When the Al2GaPSb2 (100) surface (Imm2, orthorhombic) (t_film = 8.4 Å) is calculated with DFT-r2SCAN, the ionization energy is 5.30 eV.
We ran DFT-r2SCAN on the BiInTe2 (11-20) surface (R3m, rhombohedral) (t_film = 8.8 Å) and found that its ionization energy is 4.64 eV.
We ran DFT (LDA) on the lithium aluminum selenide (110) surface (I-42d, tetragonal) (t_film = 8.3 Å) and found that its ionization energy is 6.28 eV.
We ran DFT-PBEsol on the lutetium oxyselenide (11-20) surface (P-3m1, trigonal) (t_film = 5.6 Å) and found that its ionization energy is 4.27 eV.
When the CaC2-type barium peroxide (100) surface (t_film = 9.4 Å) is calculated with DFT-PBEsol, the ionization energy is 3.35 eV.
We ran DFT-r2SCAN on the (010) surface of K2Li3Br5 (C2/m) (4.2 Å film) and found that its ionization energy is 6.90 eV.
We ran HISS on the GaInN5Sc3 (010) surface (Imm2, orthorhombic) (t_film = 9.0 Å) and found that its ionization energy is 4.84 eV.
When a 2D slab of HfSSe3Zr (Cm, monoclinic) (1 layer thick) is calculated with DFT (LDA), the ionization energy is 5.91 eV.